First-principles data

Within RPBE, a (10-11) slab of 6H-Ba3ZnIr2O9 (slab: large) is found to have an E_ads(O) from RPBE of 1.371 eV.

A (130) slab of YAlGe in Cmcm, #63 was studied in RPBE, where its E_ads(O) from RPBE equals -1.628 eV.

Within RPBE, a (0001) slab of NaPt2Te3 in P-3m1, #164 (slab: large) (remark: relaxed again to a c axis 11% longer than its try's) is found to have an E_ads(O) from RPBE of 1.92 eV, a RPBE Ead(CO) of -0.16 eV and an E_ads(O) − E_ads(CO) (RPBE) of 2.086 eV.

A (10-10) slab of MnCo5Ge3 in P6_3/mcm, #193 was studied in RPBE, where its E_ads(O) from RPBE equals 0.41 eV, its RPBE Ead(CO) equals -1.42 eV and its E_ads(O) − E_ads(CO) (RPBE) equals 1.83 eV.

Within RPBE, the (0001) surface of Pd2Te3 in R-3m is found to have an E_ads(O) from RPBE of 1.97 eV, a RPBE Ead(CO) of -0.01 eV and an E_ads(O) − E_ads(CO) (RPBE) of 1.984 eV.

A (100) slab of Fe13Ga3 in Amm2, #38 was studied in RPBE, where its E_ads(O) from RPBE equals -0.35 eV, its E_ads(C) from RPBE equals 1.76 eV and its RPBE adsorption energy of C relative to that of O equals 2.109 eV.

Within RPBE, a (001) slab of La3V2N6 in I4/mmm, #139 is found to have an E_ads(O) from RPBE of 1.125 eV.

A (102) slab of NdZnAsO in P4/nmm, #129 was studied in RPBE, where its E_ads(O) from RPBE equals 0.43 eV, its RPBE Ead(CO) equals -0.22 eV and its E_ads(O) − E_ads(CO) (RPBE) equals 0.65 eV.

Within RPBE, the (0001) surface of Nd2Au2Zn15 in R-3m is found to have an E_ads(O) from RPBE of -0.75 eV, an E_ads(C) from RPBE of 2.62 eV and a RPBE adsorption energy of C relative to that of O of 3.37 eV.

Within RPBE, the (201) surface of TiFeNi6 in P4/mmm is found to have an E_ads(O) from RPBE of -0.84 eV, a RPBE Ead(CO) of -1.66 eV and an E_ads(O) − E_ads(CO) (RPBE) of 0.82 eV.

The (100) surface of PrAg8Al4 in I4/mmm was studied in RPBE, where its E_ads(O) from RPBE equals -0.77 eV, its RPBE Ead(OH) equals -0.99 eV and its E_ads(O) − E_ads(OH) (RPBE) equals 0.22 eV.

A (110) slab of CuAl2-type Ta2Ni was studied in RPBE, where its E_ads(O) from RPBE equals -2.43 eV, its RPBE Ead(OOH) equals 1.90 eV and its E_ads(O) − E_ads(OOH) (RPBE) equals -4.33 eV.